Computed values

formula, theory, remark, "shortest Sc-Si distance (adsorbate Sc, surface Si) [Å]", shortest bond between an Sc atom of the adsorbate and an Sc atom of the surface [Å], "shortest C-Sc distance (adsorbate C, surface Sc) [Å]", "shortest H-Sc distance (adsorbate H, surface Sc) [Å]", largest Sc-C bond length inside the adsorbate [Å], length of the longest C-C bond within the adsorbed species [Å]
ScCp adsorbed on Sc/Si-terminated ScSi(010) (axes c < a < b), rev-vdW-DF2, the program warned about an electronic state, 2.60, 3.30, 2.71, 2.27, 2.48, 1.45